formula & space group & case & theory & remark & result \\
\hline
As vacancy near the HfO$_{2}$/In-terminated InAs(001) interface & - & 8.1 Å into the InAs from interface 1, the upper cation-terminated (001) face of InAs against HfO2, at a site bonded to 4 In & HSE06 & one site in one model; one charge is only metastable; this method missed its lab check & vertical charge transition level above the InAs VBM (charge +3 → +2) 0.80 eV; structural relaxation energy after vertical charging, q = +3 to q = +2 0.45 eV; vertical charge transition level above the InAs VBM (charge +2 → +3) -0.34 eV; structural relaxation energy after vertical charging, q = +2 to q = +3 0.70 eV; mass-weighted structural difference between the equilibrium geometries in charge states +3 and +2 8.8 amu^½ Å \\
substitutional Pd on the W site in amorphous W$_{4}$N & - & mean over sites & PBEsol on r2SCAN geometries & not checked against measurements; a learned potential made the glass; only 2 sites gave a value; sites were chosen for an easy hop of the host's atom & energy gained on bringing a W vacancy from far away to a neighbouring site 0.15 eV; difference in vacancy-mediated diffusion activation energy from W self-diffusion, taken as barrier difference less vacancy binding energy -0.36 eV \\
gaseous Se(NMe2) & - & name: (dimethylamido)selenium & binary-encounter-Bethe (BEB) theory on Hartree-Fock orbitals with an ωB97M-V threshold & not checked against measurements & total electron impact ionisation cross-section at 8 eV 0.0228 Å² \\
first transition state in the aqueous cleavage of the Si-Si bond of Si(SiH3)2(OH)-SiH3 (a cluster model of silicon) by water (helped by NH3) & - & 3 further explicit waters, etchant at 1 mol/L, direct path with no adduct; at this point: Si-O forms, Si-Si breaks and H transfer & ωB97M-V/SMD//B3LYP-D4 & - & Si-Si WBO (bond to leaving group) 0.76; charge of the central Si in Knizia's intrinsic atomic orbital scheme 0.71 e; leaving-silicon IAO charge 0.14 e; Wiberg bond order (WBO) of the forming silicon–oxygen bond 0.37 \\
GeO$_{2}$-covered Ge(001) & - & interstitial H (charge -1; 7.8 Å into the Ge from the interface; nearest its centre are H at 0.0 Å, Ge at 1.7 Å and Ge at 2.5 Å) in a stack & PBEsol on HSE06 geometries & atoms' shifts narrowly missed their lab check; one small model of the interface & initial-state shift in the 2p binding energy of one germanium atom caused by the defect centered 1.7 Å away -0.48 eV; defect-induced Ge 2p core-level binding energy shift (initial-state approximation, mean of 2 atoms at 2.5 Å from the defect centre) -0.26 eV; initial-state shift in the 2p binding energy of one germanium atom caused by the defect centered 2.6 Å away -0.25 eV; defect-induced Ge 2p core-level binding energy shift (initial-state approximation, mean of 2 atoms at 2.8 Å from the defect centre) -0.29 eV; initial-state Ge 2p core-electron binding energy shift (ΔCEBE) induced by the defect on one atom lying 2.9 Å from its centre, the lower in value of 2 classes at that radius -0.30 eV; initial-state Ge 2p core-electron binding energy shift (ΔCEBE) induced by the defect on one atom lying 2.9 Å from its centre, the higher in value of 2 classes at that radius -0.17 eV \\
amorphous SiO2 with 4.1 OH per nm² & - & band of the O-H stretch of hydrogen-bonded OH bonded to Hf and Si (one mode per cell) at the reacting site after the step O-H* + (O)2Hf(NEtMe)2* → (O)3Hf(NEtMe)* + HNEtMe (earlier: Hf(NEtMe)4 binds at O-H and loses NEtMe as HNEtMe, then the grafted group loses NEtMe as HNEtMe to another O-H), 1.5 nm² cell & rev-vdW-DF2 & one small patch, and a learned potential made the glass; the product may have lower forms & avg. bond length (stretching bonds) 0.986 Å \\
reaction AlH(EtCp)* → AlH* + (EtCp)* on Al/Ru-terminated RuAl(110) & - & - & harmonic transition-state theory on RPBE//rev-vdW-DF2 & - & 300 °C reverse rate constant per site at unit coverages, log10(k/s⁻¹) 9.3 \\
amorphous multicomponent oxide with In, Ga and Zn cations in a mole ratio of 1:4:1 & - & O atom (bonded to 2 Ga and 1 Zn; 3.57 Å from the defect) at interstitial H (charge -1; as a hydroxyl; nearest metals In at 2.4 Å, Ga at 2.5 Å, Ga at 2.7 Å, In at 2.8 Å and In at 2.8 Å) & LAK on r2SCAN geometries & such values missed their lab check; a learned potential made the glass; metals trap two of the electrons, and in HSE06 such forms are almost never as stable as charge +1; includes a lasting rearrangement of the glass & ¹⁷O NMR quadrupolar coupling parameter C_Q 4.54 MHz \\
PtAl$_{2}$ & Fm$\bar{3}$m & W diffusing by the vacancy mechanism, on Al's site, paired with a vacancy of Al, rich limits set by the pure elements or spontaneous vacancies, ignoring other compounds & optB86b-vdW on r2SCAN geometries & the same calculation in r2SCAN missed its lab check; diffusion in real samples may be far faster & activation energy for diffusion including vacancy formation in the platinum-rich limit 2.55 eV; activation energy for diffusion including vacancy formation in the aluminum-rich limit 3.87 eV \\
a-InGaZnO$_{4}$ (6.9 OH/nm²) & - & band of the O-H stretch of weakly hydrogen-bonded OH bonded to Ga (one mode per cell) at the reacting site after the step O-H* + AlMe3 → O-AlMe2* + CH4, 1.2 nm² cell & rev-vdW-DF2 & not checked against measurements; one small patch, and a learned potential made the glass; the product may have lower forms & infrared band strength per cell for out-of-plane polarisation 15 km/mol \\
zinc-blende GaAs & F$\bar{4}$3m & N-for-As substitution adjacent to a H interstitial defect (N$_{As}$–H$_{i}$), net spin 1 μB at charge 0 and 0 μB at charge -1, in a metastable form at charge 0 & r2SCAN & this method missed its lab check & acceptor level (−/0) above E$_{v}$ 0.55 eV; acceptor level (−/0) below E$_{c}$ 0.41 eV \\
HfO$_{2}$ & Pca2$_{1}$ & Al-for-Hf substitution adjacent to a F-for-O substitution (AlHf–FO), charge -1, spin 1/2, on the O site with 3 Hf at a mean 2.10 Å, about C1 symmetry, nucleus: Hf with 7 O at 2.04 to 2.27 Å, 5.94 Å from the atom with the most spin & PBEsol on HSE06 geometries & this charge is never the stable one; the electron may be partly the host's own & Voronoi spin population of the atom 0.004 electrons \\